Computed values

crystal, system, theory, Bader charge of Cu (ground state) [e], "Bader charge of Cu (with the core hole, counting its charge) [e]"
bare Cu(111), "surface Cu atom (bonded to 9 Cu, and to Cl and Al of the adsorbate; 0.1 Å above the adsorbate-free surface's top heavy atom) beside intact adsorbed AlMe2Cl, coverage 1.14 per nm²", r2SCAN on r2SCAN+rVV10 geometries, 0.08, 0.59